Calculated properties

Within HSE06+D3, SiBr4 (I-42m, No. 121) (at 4 GPa) is found to have a lattice constant a of 5.194 Å, a lattice constant c of 10.04 Å, a density of 4.263 g/cm³, a mean distance to the nearest neighbour of 2.173 Å, a shortest distance from Br to its first shell of neighbours of 2.173 Å and a longest distance from Br to its first shell of neighbours of 2.173 Å. In experiments on SiBr4 (cubic, Pa-3) at ambient pressure, the density is 3.292 g/cm³ (194 K).